First-principles data

r2SCAN+rVV10 on rescaled r2SCAN geometries gives O bound to the Zr vacancy in ZrN [Fm-3m, No. 225] (remark: not checked against measurements; a site further from the vacancy may bind it more) a log₁₀ cv for 50% O trapping at 100 °C (cv in vacancies per host atom) of -2.3, a log₁₀ cv for 50% O trapping at 400 °C (cv in vacancies per host atom) of -1.7 and a log₁₀ cv for 50% O trapping at 800 °C (cv in vacancies per host atom) of -1.5.
r2SCAN meta-GGA predicts that O bound to the Mo vacancy in MoP [P-6m2, No. 187] (remark: not checked against measurements) has a log₁₀ cv for 50% O trapping at 100 °C (cv in vacancies per host atom) of -13.3, a log₁₀ cv for 50% O trapping at 400 °C (cv in vacancies per host atom) of -7.8 and a log₁₀ cv for 50% O trapping at 800 °C (cv in vacancies per host atom) of -5.3.